Ga₂AlP₃ (Cmc2₁, orthorhombic), under biaxial strain of +2.4% in the (100) plane by DFT (PBEsol) → lattice parameter a 3.795 Å, length of lattice vector b 20.43 Å, unit-cell parameter c 6.478 Å, density 3.430 g cm⁻³, mean NN distance 2.373 Å, shortest bond length from Ga to its first coordination sphere 2.370 Å